First-principles data

C21H15F2NO in P2_1 by r²SCAN+rVV10 => volume 9.5 Å³/atom